Q: What does SevenNet-l3i5 (machine-learned potential) give for a substitutional Te impurity at the Se site (TeSe) in zinc-blende BeSe in F-43m (substituted fraction x = 1/27)?
A: The substitution energy is 1.01 eV.

Q: What does DFT (PBEsol) give for a substitutional La impurity at the Sr site (LaSr) in SrSi2 in P4_132 (substituted fraction x = 1/16)?
A: The substitution energy is -0.22 eV.

Q: What does DFT-LDA give for a substitutional C impurity at the N site (CN) (site 2 of 6) in GaAl5N6 in Cm (substituted fraction x = 1/18) (remark: doubtful: it includes the strain energy of another functional's geometry)?
A: The substitution energy is 5.67 eV.

Q: What does MACE-MPA-0+D3(BJ) (machine-learned potential) give for a substitutional Bi impurity at the Ti site (BiTi) in TiSnSe4 in P3m1 (substituted fraction x = 1/4)?
A: The substitution energy is 2.55 eV.

Q: What does SevenNet-l3i5 (machine-learned potential) give for a substitutional Se impurity at the P site (SeP) in CsMn2P2 in I4/mmm (substituted fraction x = 1/10)?
A: The substitution energy is -0.20 eV.

Q: What does optB88-vdW give for Re substituting for Mo (site 3 of 4) in Mo4S7Se in P3m1 (1 in 16) (remark: doubtful: it includes the strain energy of another functional's geometry)?
A: The substitution energy is 1.71 eV.

Q: What does DFT (PBE) give for Co substituting for Al in In2AlSb3 in I-4m2 (1 in 5) (remark: doubtful)?
A: The substitution energy is 1.60 eV.

Q: What does rev-vdW-DF2 give for a substitutional In impurity at the Ta site (InTa) in TaWS2Se2 in P-6m2 (substituted fraction x = 1/4) (remark: doubtful: it includes the strain energy of another functional's geometry)?
A: The substitution energy is 3.96 eV.

Q: What does DFT (PBEsol) give for a substitutional N impurity at the O site (NO) (4-fold site) in SnSiO4 in Cmmm (substituted fraction x = 1/16)?
A: The substitution energy is 4.39 eV.

Task: estimate the DFT-LDA result for a substitutional C impurity at the P site (CP) (next to 4 Ga) in Ga3AlP4 in P-4m2 (substituted fraction x = 1/16) (remark: doubtful: it includes the strain energy of another functional's geometry).
Answer: substitution energy 2.95 eV

Q: What does DFT (PBE) give for a substitutional Sn impurity at the Al site (SnAl) (site 3 of 4) in InAl4Sb5 in Cm (substituted fraction x = 1/12) (remark: doubtful: it includes the strain energy of another functional's geometry)?
A: The substitution energy is 0.87 eV.

Task: estimate the r2SCAN meta-GGA result for a substitutional Nb impurity at the Hf site (NbHf) in Ti2HfCN2 in P3m1 (substituted fraction x = 1/4).
Answer: substitution energy 1.15 eV